Simulation summary

A Si atom (bonded to 2 H, and to O of the surface) of intact adsorbed SiH2 on hydroxylated α-Al2O3(0001) surface with 15.3 bridging OH groups per nm² (coverage 0.73 × 10¹⁴ cm⁻²) was studied in r²SCAN ΔSCF on r²SCAN+rVV10 geometries (remark: not checked against measurements), where its Si 2p3/2 CLS relative to Si coordinated to 2 H in an isolated SiH2 molecule equals -4.15 eV, its initial-state term of ΔEB(Si 2p3/2) relative to Si attached to 2 H in SiH2 gas equals -2.15 eV and its final-state relaxation contribution to the Si 2p3/2 chemical shift from silicon bonded to 2 hydrogen atoms in the free SiH2 molecule equals -2.00 eV. A Si atom (in H4NSi3; bonded to H and N, and to O and Ir of the surface) of reacted trisilylamine (split into H4NSi3 (on Ir and O) and 5 × H (on Ir)) on Ir(111) with a quarter monolayer of O adsorbed at fcc hollows in a (2×2) pattern (coverage 0.98 × 10¹⁴ cm⁻²) was studied in r²SCAN ΔSCF on r²SCAN+rVV10 geometries (remark: not checked against measurements; other products may be lower), where its Si 2p3/2 core-level shift with respect to gaseous SiH3(NSi2H6) (its Si bound to 3 H and N) after addition of the adsorbate-free surface work function equals -1.08 eV, its initial-state part of the Si 2p3/2 shift (relative to Si bonded to 3 H and N in gaseous SiH3(NSi2H6), after adding the adsorbate-free surface's work function) equals 1.60 eV and its final-state (screening) part of the Si 2p3/2 shift (relative to Si bonded to 3 H and N in gaseous SiH3(NSi2H6), after adding the adsorbate-free surface's work function) equals -2.68 eV. Within HSE06 ΔSCF on r²SCAN+rVV10 geometries, a Si atom (in C4H12NOSi; bonded to H, O and N, and to O of the surface) of the adsorbed product of the step O-SiH2(NEt2)* + N2O → O-SiH(NEt2)(OH)* + N2 (earlier: SiH2(NEt2)2 binds at O-H and loses NEt2 as HNEt2) on α-cristobalite SiO2(101) slab with single (Q3) silanols at a coverage of 4.9 nm⁻² (coverage 0.61 × 10¹⁴ cm⁻²) (remark: not checked against measurements; the product may have lower forms) is found to have a core-level Si 2p3/2 binding-energy shift (relative to Si bonded to 2 H and 2 N in gaseous SiH2(NEt2)2) of 1.45 eV. A Si atom (in H3NSi3; bonded to H and N, and to 3 Ru of the surface) of reacted trisilylamine (split into H6NSi3 (on Ru) and 3 × H (on Ru)) on adsorbate-free Ru(0001) (coverage 0.99 × 10¹⁴ cm⁻²) was studied in RPBE ΔSCF on r²SCAN+rVV10 geometries (remark: not checked against measurements; other products may be lower), where its Si 2p3/2 core-level shift with respect to gaseous SiH3(NSi2H6) (its Si bound to 3 H and N) after addition of the adsorbate-free surface work function equals -2.20 eV. A Si atom (bonded to 3 H and N) of intact adsorbed SiH3(NiPr2) on p(2×2) asymmetric-dimer reconstruction of clean Si(100) (coverage 0.85 × 10¹⁴ cm⁻²) was studied in r²SCAN ΔSCF on r²SCAN+rVV10 geometries (remark: not checked against measurements; at best metastable, as a reacted form is lower), where its ΔBE(Si 2p3/2) vs. Si bonded to 3 H and N in SiH3(NiPr2)(g) equals 0.00 eV, its initial-state part of the Si 2p3/2 shift (relative to Si bonded to 3 H and N in gaseous SiH3(NiPr2)) equals 2.13 eV and its final-state (screening) part of the Si 2p3/2 shift (relative to Si bonded to 3 H and N in gaseous SiH3(NiPr2)) equals -2.13 eV. Within r²SCAN ΔSCF on r²SCAN+rVV10 geometries, a Si atom (in Cl5Si2; bonded to 3 Cl and Si) of the adsorbed product of the step O-H* + Si2Cl6 → O-Si(SiCl3)Cl2* + HCl (SiCl3 = trichlorosilyl) on hydroxylated monoclinic HfO2(-111) surface (2.3 terminal OH/nm², 2.3 bridging OH/nm²) (coverage 0.76 × 10¹⁴ cm⁻²) (remark: not checked against measurements; the product may have lower forms) is found to have a chemical shift ΔEb of the silicon 2p3/2 binding energy relative to silicon bonded to 3 chlorine atoms and to silicon in Si2Cl6 vapour of -2.40 eV, an initial-state contribution to the Si 2p3/2 core-level shift relative to Si bonded to 3 Cl and Si in gas-phase Si2Cl6 of -1.47 eV and a final-state contribution to the Si 2p3/2 core-level shift relative to Si bonded to 3 Cl and Si in gas-phase Si2Cl6 of -0.93 eV. A Si atom (in Cl2HSi; bonded to H and 2 Cl, and to O of the surface) of reacted SiHCl3 (split into Cl2HSi (on O) and Cl (on Mo)) on Mo(110), with half a layer of O in threefold hollows (2×1) (coverage 0.89 per nm²) was studied in PBEsol ΔSCF on r²SCAN+rVV10 geometries (remark: not checked against measurements; other products may be lower), where its Si 2p3/2 binding energy shift vs. gaseous SiHCl3 (reference Si bonded to H and 3 Cl) after adding the work function of the surface without the adsorbate equals -1.59 eV.